We ran SevenNet-l3i5 (machine-learned potential) on LaTiPt2Zn [I-4m2] (+1.5% biaxial strain in the (100) plane) and found that its lowest zone-center optical phonon frequency (negative if imaginary) is 49.13 1/cm.
When Nb1 Ta2 [Fd-3m, no. 227] is calculated with GGA-PBEsol, the mean density of states in a window of roughly ±0.2 eV centred on EF is 1.219 states/eV per atom, the Voigt–Reuss–Hill shear modulus is 54.15 GPa, the E_VRH is 148.8 GPa, the C11 is 268.0 GPa, the C12 is 159.9 GPa and the C44 is 54.23 GPa.
We ran r²SCAN+D3(BJ) on ordered MoSe₀.₅Te₁.₅ [Pm, no. 6] and found that its calculated energy band gap is 0.0 eV.
When In4 Sc3 Ti1 [I4/mmm, no. 139] is calculated with GGA-PBEsol, the mean density of states in a window of roughly ±0.2 eV centred on EF is 0.717 states/eV per atom, the electron spin polarization in an energy window around EF is 6.96 %, the Voigt–Reuss–Hill shear modulus is 50.04 GPa, the E_VRH is 124.2 GPa, the C11 is 137.0 GPa and the C12 is 37.41 GPa.
When Cr3 V1 W2 [Amm2, no. 38] is calculated with HSE06, the incompressibility is 288 GPa.
When Ta1 W1 [P4/nmm, no. 129] is calculated with GGA-PBEsol, the Debye characteristic temperature from elastic data is 315.1 K.
We ran LDA on La1 Mn1 Si3 [Fmm2, no. 42] and found that its calculated energy band gap is 0.0 eV.
When F6 Ir1 Rb1 [R-3m, no. 166] (in the KIrF₆ lattice) is calculated with LAK, the calculated energy band gap is 0.6 eV.